We ran SCAN on PbSnZr₂Sr₄O₁₂ [P4/m] (remark: doubtful: it includes the strain energy of another functional's geometry) and found that its energy of mixing ΔE_mix (reference states: Sr₂ZrSnO₆ and Sr₂ZrPbO₆, both in space group P4/mbm) is 1.939 meV per atom.